Crystal	Space group	Theory	Formation energy referenced to the Fm-3m phases of LiCl and LiBr [meV atom⁻¹]
ordered LiBr0.75Cl0.25	Pm-3m, No. 221	DFT (PBE)	10.30
ordered LiBr0.25Cl0.75	Pm-3m, No. 221	DFT (LDA)	14.55